Relaxed structures from a DFT study of these cases:
- tetrakis(dimethylamido)hafnium adsorbed on a full inhibitor layer of (dimethylamino)trimethylsilane (bound by SiMe3(NMe2) → SiC4H12N* + CH3*; 1.1 per nm²) on bare WC(0001), ending in W
- the reaction Hf(NMe2)4 → C8H23HfN4* + H* (by C-H scission; Hf(NMe2)4 = tetrakis(dimethylamido)hafnium) at a full inhibitor layer of (dimethylamino)trimethylsilane (bound by SiMe3(NMe2) → SiC4H12N* + CH3*; 1.1 per nm²) on bare WC(0001), ending in W
- the reaction [C4H12NSi]* + Hf(NMe2)4 → NMe2* + [C4H12NSi]Hf(NMe2)3* (Hf(NMe2)4 = tetrakis(dimethylamido)hafnium) at a full inhibitor layer of (dimethylamino)trimethylsilane (bound by SiMe3(NMe2) → SiC4H12N* + CH3*; 1.1 per nm²) on bare WC(0001), ending in W

They can include metastable forms and reference structures, such as a clean host or a free molecule. Learned potentials proposed many of the starting structures, and made any amorphous part.

A slab (C49H39HfN5SiW48), relaxed in r2SCAN+rVV10 with the first 36 atoms held:
143
Lattice="10.0706 0 0 -5.0353 8.7213 0 0 0 30" pbc="T T F"
W 0 0 6
W 5.035 0 6
W 2.518 1.454 6
W 7.553 1.454 6
W 0 2.907 6
W 5.035 2.907 6
W -2.518 4.361 6
W 2.518 4.361 6
W 0 5.814 6
W 5.035 5.814 6
W -2.518 7.268 6
W 2.518 7.268 6
C 1.679 0 7.416
C 6.714 0 7.416
C -0.839 1.454 7.416
C 4.196 1.454 7.416
C 1.679 2.907 7.416
C 6.714 2.907 7.416
C -0.839 4.361 7.416
C 4.196 4.361 7.416
C -3.357 5.814 7.416
C 1.679 5.814 7.416
C -0.839 7.268 7.416
C 4.196 7.268 7.416
W 0 0 8.833
W 5.035 0 8.833
W 2.518 1.454 8.833
W 7.553 1.454 8.833
W 0 2.907 8.833
W 5.035 2.907 8.833
W -2.518 4.361 8.833
W 2.518 4.361 8.833
W 0 5.814 8.833
W 5.035 5.814 8.833
W -2.518 7.268 8.833
W 2.518 7.268 8.833
C 1.678 0 10.254
C 6.715 0.001 10.258
C 4.197 1.457 10.257
C 9.229 1.452 10.253
C 1.68 2.908 10.253
C 6.711 2.909 10.261
C -0.842 4.362 10.253
C 4.2 4.359 10.262
C 1.681 5.814 10.253
C 6.711 5.813 10.26
C -0.84 7.271 10.253
C 4.198 7.265 10.257
W 5.034 0.004 11.667
W 2.517 1.455 11.664
W 7.551 1.456 11.672
W 0 2.906 11.658
W 5.036 2.909 11.682
W 2.524 4.361 11.669
W 7.549 4.362 11.676
W 0.002 5.819 11.66
W 5.036 5.81 11.679
W -2.523 7.267 11.668
W 2.521 7.265 11.668
W 5.034 8.717 11.667
C 1.674 0.002 13.098
C 9.231 1.445 13.098
C 4.188 1.458 13.107
C 1.674 2.908 13.093
C 6.701 2.907 13.131
C -0.819 4.362 13.08
C 4.206 4.363 13.143
C 1.675 5.812 13.097
C 6.691 5.815 13.135
C -0.841 7.268 13.093
C 4.202 7.25 13.114
C 1.681 8.719 13.109
W 0.007 0.003 14.445
W -0.005 2.907 14.438
W 2.48 4.36 14.443
W -0.009 5.798 14.442
W -2.494 7.29 14.447
W 2.507 1.456 14.453
W 7.578 1.456 14.472
W 5.012 2.889 14.524
W -2.482 4.362 14.461
W 2.52 7.253 14.462
W -0.029 8.713 14.459
W 5.015 5.836 14.56
C 1.668 8.716 16.052
H 5.664 0.001 16.5
H 4.537 2.096 16.511
H 2.138 7.803 16.515
H 7.231 0.846 16.561
Si 6.048 4.276 16.577
H 2.262 1.95 16.882
N 5.076 5.773 16.903
H 3.195 4.851 17.144
H -3.266 6.974 17.088
C 5.06 2.794 17.216
H 5.268 7.805 17.387
H -1.781 5.058 17.539
C 5.813 6.867 17.538
H 0.83 1.191 17.569
C 3.815 5.607 17.627
H 3.259 6.55 17.616
H 2.413 0.383 17.706
C 1.903 1.351 17.757
H 5.757 2.148 17.757
H 7.996 3.338 17.791
C 7.524 4.322 17.779
H 4.258 3.101 17.889
H -0.253 7.276 17.933
H 1.574 3.929 18.282
H 5.932 6.692 18.618
H 3.995 5.32 18.674
H 7.121 4.534 18.779
H 6.702 0.045 18.881
H -1.695 7.145 18.94
N 2.149 2.02 19.006
C -0.612 7.3 18.975
H 0.311 3.058 19.142
C 1.396 3.25 19.128
H -0.178 6.427 19.491
N -0.294 8.538 19.662
C 1.13 8.704 19.842
H 1.662 3.773 20.051
H 4.983 3.055 20.207
H 6.385 0.896 20.401
Hf 3.199 0.957 20.393
H 1.571 7.86 20.397
H 4.955 7.688 20.532
H 0.098 0.73 20.561
C -4.662 8.53 21.08
H -3.219 6.283 21.227
N -3.223 8.402 21.161
C 4.775 3.245 21.27
H 4.396 4.277 21.34
N 3.825 2.28 21.792
H 5.74 3.208 21.798
H -1.74 7.062 21.817
C -2.83 7.153 21.782
H 4.947 8.549 22.078
H -3.207 7.075 22.812
C 3.494 2.522 23.176
H 3.046 3.517 23.317
H 2.779 1.777 23.527
H 4.383 2.474 23.822

A slab (C49H39HfN5SiW48), relaxed in r2SCAN+rVV10 with the first 36 atoms held:
143
Lattice="10.0706 0 0 -5.0353 8.7213 0 0 0 30" pbc="T T F"
W 0 0 6
W 5.035 0 6
W 2.518 1.454 6
W 7.553 1.454 6
W 0 2.907 6
W 5.035 2.907 6
W -2.518 4.361 6
W 2.518 4.361 6
W 0 5.814 6
W 5.035 5.814 6
W -2.518 7.268 6
W 2.518 7.268 6
C 1.679 0 7.416
C 6.714 0 7.416
C -0.839 1.454 7.416
C 4.196 1.454 7.416
C 1.679 2.907 7.416
C 6.714 2.907 7.416
C -0.839 4.361 7.416
C 4.196 4.361 7.416
C -3.357 5.814 7.416
C 1.679 5.814 7.416
C -0.839 7.268 7.416
C 4.196 7.268 7.416
W 0 0 8.833
W 5.035 0 8.833
W 2.518 1.454 8.833
W 7.553 1.454 8.833
W 0 2.907 8.833
W 5.035 2.907 8.833
W -2.518 4.361 8.833
W 2.518 4.361 8.833
W 0 5.814 8.833
W 5.035 5.814 8.833
W -2.518 7.268 8.833
W 2.518 7.268 8.833
C 6.715 0.002 10.258
C 4.198 1.457 10.257
C 9.228 1.452 10.253
C 1.68 2.909 10.252
C 6.712 2.909 10.261
C -0.841 4.361 10.253
C 4.2 4.36 10.262
C 1.681 5.814 10.253
C 6.712 5.813 10.26
C -0.841 7.27 10.253
C 4.197 7.265 10.257
C -3.357 8.72 10.253
W 5.035 0.004 11.667
W 2.517 1.455 11.662
W 7.55 1.456 11.673
W -0.001 2.907 11.659
W 5.037 2.909 11.682
W 2.523 4.361 11.67
W 7.549 4.362 11.676
W 0.002 5.818 11.661
W 5.036 5.811 11.678
W -2.523 7.267 11.668
W 2.52 7.265 11.668
W 5.033 8.717 11.666
C 1.672 0 13.095
C 9.229 1.445 13.099
C 4.193 1.458 13.104
C 1.675 2.908 13.093
C 6.701 2.907 13.132
C -0.819 4.362 13.082
C 4.206 4.365 13.142
C 1.674 5.812 13.097
C 6.69 5.815 13.133
C -0.84 7.266 13.094
C 4.201 7.253 13.112
C 1.68 8.72 13.111
W 0.006 0.006 14.446
W 2.511 1.45 14.437
W -0.004 2.902 14.443
W 2.481 4.357 14.444
W -0.009 5.795 14.443
W -2.494 7.292 14.447
W 7.574 1.455 14.474
W 5.011 2.895 14.525
W -2.485 4.364 14.46
W 2.518 7.254 14.46
W -0.03 8.715 14.462
W 5.016 5.84 14.557
C 1.66 8.712 16.058
H 2.141 7.801 16.512
H 0.626 8.704 16.516
H 7.224 0.84 16.566
H 4.498 2.156 16.577
Si 6.047 4.31 16.578
N 5.051 5.799 16.879
H 3.193 4.817 17.118
H -3.32 7.047 17.11
C 5.084 2.822 17.255
H 5.186 7.844 17.349
H 0.225 2.823 17.456
H 1.991 2.841 17.49
C 5.749 6.918 17.527
H -1.878 5.207 17.624
C 3.79 5.599 17.593
H 3.205 6.521 17.572
H 1.121 1.345 17.816
H 5.808 2.171 17.751
H 8.056 3.452 17.765
C 7.497 4.388 17.801
C 1.104 2.433 18
H 4.348 3.16 17.987
H 3.485 0.815 18.343
H -1.376 7.779 18.265
H 3.976 5.331 18.643
H 5.828 6.762 18.611
H 8.572 1.368 18.742
H 7.057 4.493 18.802
H 2.87 8.447 18.756
C -1.374 8.645 18.949
H 0.063 4.579 19.239
H 1.824 4.705 19.304
C 8.247 0.555 19.397
N 1.068 2.732 19.415
H -0.355 8.719 19.366
C 0.963 4.145 19.696
H 7.363 0.905 19.957
N -2.371 8.52 19.987
H -2.263 6.402 20.113
N 9.318 0.144 20.275
Hf 1.093 1.019 20.478
H 3.636 6.852 20.475
C -2.189 7.3 20.746
H 0.916 4.312 20.774
C 3.888 7.734 21.086
H -1.203 7.269 21.236
H -2.943 7.211 21.538
H 3.002 7.962 21.7
H 4.69 7.444 21.772
N 1.272 1.414 22.463
H 3.311 0.953 22.64
H -0.763 1.903 22.653
C 2.472 1.276 23.261
C 0.139 1.83 23.266
H 2.752 2.227 23.737
H 0.311 2.812 23.732
H 2.341 0.538 24.067
H -0.066 1.117 24.079

A slab (C49H39HfN5SiW48), relaxed in r2SCAN+rVV10 with the first 36 atoms held:
143
Lattice="10.0706 0 0 -5.0353 8.7213 0 0 0 30" pbc="T T F"
W 0 0 6
W 5.035 0 6
W 2.518 1.454 6
W 7.553 1.454 6
W 0 2.907 6
W 5.035 2.907 6
W -2.518 4.361 6
W 2.518 4.361 6
W 0 5.814 6
W 5.035 5.814 6
W -2.518 7.268 6
W 2.518 7.268 6
C 1.679 0 7.416
C 6.714 0 7.416
C -0.839 1.454 7.416
C 4.196 1.454 7.416
C 1.679 2.907 7.416
C 6.714 2.907 7.416
C -0.839 4.361 7.416
C 4.196 4.361 7.416
C -3.357 5.814 7.416
C 1.679 5.814 7.416
C -0.839 7.268 7.416
C 4.196 7.268 7.416
W 0 0 8.833
W 5.035 0 8.833
W 2.518 1.454 8.833
W 7.553 1.454 8.833
W 0 2.907 8.833
W 5.035 2.907 8.833
W -2.518 4.361 8.833
W 2.518 4.361 8.833
W 0 5.814 8.833
W 5.035 5.814 8.833
W -2.518 7.268 8.833
W 2.518 7.268 8.833
C 1.677 0.002 10.254
C 6.717 0 10.262
C 4.196 1.455 10.256
C 9.229 1.452 10.263
C 1.678 2.912 10.259
C 6.715 2.905 10.261
C -0.84 4.36 10.258
C 4.199 4.36 10.259
C 1.681 5.815 10.258
C 6.712 5.81 10.257
C -0.84 7.268 10.25
C 4.195 7.269 10.261
W -0.002 0.002 11.674
W 5.032 0.001 11.66
W 2.518 1.458 11.662
W 7.552 1.457 11.678
W 0.003 2.911 11.67
W 5.037 2.906 11.671
W -2.517 4.359 11.674
W 2.524 4.362 11.672
W 0.001 5.814 11.662
W 5.034 5.813 11.669
W -2.525 7.265 11.656
W 2.519 7.267 11.674
C 1.698 0.005 13.078
C -0.842 1.459 13.133
C 4.188 1.464 13.102
C 1.669 2.907 13.117
C 6.701 2.897 13.125
C -0.829 4.348 13.093
C 4.215 4.363 13.117
C 1.672 5.814 13.101
C 6.685 5.81 13.112
C -0.851 7.259 13.075
C 4.201 7.254 13.125
C 1.669 8.719 13.111
W 0.032 0 14.449
W 2.537 4.381 14.44
W -0.023 5.819 14.443
W -2.51 7.272 14.425
W -0.059 8.702 14.444
W 2.53 1.432 14.456
W 7.521 1.436 14.483
W 0.025 2.906 14.544
W 5.033 2.896 14.488
W 7.537 4.364 14.477
W 5.031 5.827 14.532
W 2.496 7.258 14.483
H 3.515 8.681 15.412
H 0.865 4.39 15.451
C 1.464 8.681 16.103
H 2.173 0.747 16.439
C -0.158 2.203 16.547
H 0.42 8.669 16.533
H 7 0.84 16.58
H 4.731 2.266 16.609
H 1.957 7.798 16.587
Si 6.347 4.4 16.708
H 2.56 2.501 16.838
N 5.165 5.836 16.835
H -1.168 2.305 16.982
H -3.251 7.152 17.009
H 5.228 7.924 17.142
C 2.084 1.586 17.206
H 3.372 4.776 17.183
C 5.307 2.91 17.315
C 5.805 7.026 17.404
N 0.69 1.784 17.516
H 3.289 6.503 17.506
C 3.931 5.621 17.589
H 6.034 2.23 17.77
H 2.641 1.21 18.069
H 4.585 3.195 18.085
H 0.635 4.757 18.145
H -1.95 5.48 18.143
C -2.647 4.651 18.264
H -2.061 3.743 18.432
H 5.873 6.953 18.5
H 4.143 5.442 18.656
H 7.03 0.151 18.891
H 3.696 8.402 18.867
H 6.814 4.817 19.162
C 0.768 5.032 19.196
H 1.779 5.449 19.315
H 0.053 5.837 19.42
C 7.945 0.113 19.5
Hf 0.157 1.987 19.534
N 8.332 1.424 19.982
N 0.567 3.891 20.068
H 6.374 2.189 20.197
H 3.505 0.507 20.341
H 2.726 8.125 20.324
H 2.982 2.2 20.375
N 1.42 0.804 20.597
C 2.797 1.211 20.806
C 7.298 2.045 20.778
H -3.244 7.453 20.786
H 5.143 7.946 21.035
H 7.626 3.026 21.126
C -3.89 8.241 21.203
C 0.746 4.235 21.464
H 7.044 1.432 21.655
H 1.752 4.64 21.656
H 0.02 4.993 21.79
H 3.045 1.264 21.877
H 0.618 3.354 22.102
H -3.72 8.262 22.29

A slab (C49H39HfN5SiW48), relaxed in r2SCAN+rVV10 with the first 36 atoms held:
143
Lattice="10.0706 0 0 -5.0353 8.7213 0 0 0 30" pbc="T T F"
W 0 0 6
W 5.035 0 6
W 2.518 1.454 6
W 7.553 1.454 6
W 0 2.907 6
W 5.035 2.907 6
W -2.518 4.361 6
W 2.518 4.361 6
W 0 5.814 6
W 5.035 5.814 6
W -2.518 7.268 6
W 2.518 7.268 6
C 1.679 0 7.416
C 6.714 0 7.416
C -0.839 1.454 7.416
C 4.196 1.454 7.416
C 1.679 2.907 7.416
C 6.714 2.907 7.416
C -0.839 4.361 7.416
C 4.196 4.361 7.416
C -3.357 5.814 7.416
C 1.679 5.814 7.416
C -0.839 7.268 7.416
C 4.196 7.268 7.416
W 0 0 8.833
W 5.035 0 8.833
W 2.518 1.454 8.833
W 7.553 1.454 8.833
W 0 2.907 8.833
W 5.035 2.907 8.833
W -2.518 4.361 8.833
W 2.518 4.361 8.833
W 0 5.814 8.833
W 5.035 5.814 8.833
W -2.518 7.268 8.833
W 2.518 7.268 8.833
C 1.68 0.004 10.255
C -0.838 1.456 10.251
C 4.194 1.458 10.26
C 1.68 2.907 10.265
C 6.708 2.906 10.256
C -0.837 4.361 10.251
C 4.198 4.361 10.264
C -3.355 5.813 10.254
C 1.682 5.811 10.255
C -0.84 7.268 10.251
C 4.197 7.264 10.255
C 1.676 8.72 10.256
W 5.027 0.002 11.666
W 10.069 0 11.659
W 2.516 1.458 11.68
W 7.549 1.457 11.66
W 0.006 2.909 11.667
W 5.031 2.91 11.685
W -2.516 4.359 11.659
W 2.525 4.363 11.68
W 0.003 5.813 11.664
W 5.038 5.811 11.674
W -2.521 7.269 11.66
W 2.519 7.263 11.664
C 1.678 0.01 13.095
C -0.84 1.456 13.086
C 4.176 1.471 13.136
C 6.694 2.898 13.107
C -0.826 4.353 13.079
C 1.669 5.802 13.096
C 6.709 5.809 13.099
C 4.207 7.243 13.106
C -0.849 7.257 13.089
C 1.666 8.718 13.094
C 1.673 2.913 13.152
C 4.211 4.374 13.159
W 7.549 1.424 14.432
W -0.036 5.813 14.436
W -2.517 7.276 14.442
W 5.018 8.715 14.41
W 2.47 1.415 14.508
W -0.027 2.872 14.494
W 5.069 2.89 14.506
W -2.496 4.356 14.463
W 2.529 4.426 14.516
W 5.111 5.861 14.546
W 2.506 7.261 14.45
W -0.038 8.719 14.455
H 3.373 5.846 15.459
C 1.665 8.717 16.045
N 1.372 2.416 16.349
H -0.819 3.071 16.282
H 7.199 0.873 16.536
H 2.153 7.819 16.515
H 0.623 8.703 16.476
H 4.717 2.423 16.582
C 2.077 3.708 16.582
Si 6.571 4.376 16.75
H -2.638 6.973 16.693
C -0.001 2.462 16.884
N 5.573 5.941 16.86
H -4.075 8.009 17
H -0.421 1.476 17.081
H 3.017 3.522 17.125
H 1.45 4.43 17.125
C -3.612 7.042 17.226
C 5.371 2.994 17.295
H 4.022 0.525 17.415
H 3.73 5.217 17.584
H 6 2.217 17.736
H 3.939 6.961 17.697
H -0.064 3.117 17.778
C 4.451 5.996 17.796
H 4.693 3.343 18.084
H -3.353 7.012 18.294
H -1.039 7.72 18.285
C 4.058 0.089 18.418
C -2.493 4.436 18.392
H -1.665 5.149 18.367
H 7.995 3.444 18.598
Hf 1.88 2.19 18.673
H 9.948 0.08 18.764
H 4.802 5.895 18.833
H 5.039 0.315 18.866
N 2.967 0.586 19.228
H 6.938 4.685 19.25
H 1.165 5.031 19.246
H 8.512 0.994 19.271
C 9.526 0.68 19.575
H 2.715 5.766 19.686
N 0.31 1.804 19.903
N 2.638 3.648 19.86
C 2.015 4.956 19.932
H -2.38 7.495 20.268
H 9.414 0.007 20.438
C -2.178 8.559 20.465
H 4.174 2.533 20.75
H 4.497 4.272 20.653
C 3.712 3.518 20.822
H -1.174 2.916 20.923
H 1.629 5.161 20.942
H -1.236 8.602 21.034
H 2.057 0.238 21.088
C -0.171 2.492 21.081
H 0.504 3.3 21.355
H -0.242 1.802 21.936
H 3.35 3.655 21.852
